Computed values

* O₃SnZr (space group R-3): HSE06+D3 computed minimum direct energy gap 3.70 eV, density 5.16 g/cm³, E_hull (compound itself excluded from the hull) 187 meV/atom